{"formula": "KAgF6", "sg": "R-3m", "xc": "DFT (PBEsol)", "bulk modulus [GPa]": 17}
{"formula": "MnNaCs₂H₆", "sg": "P3̄m1", "case": "(112̄0) face, 12.4 Å thick", "xc": "MS0", "VBM depth below vacuum [eV]": 2.27}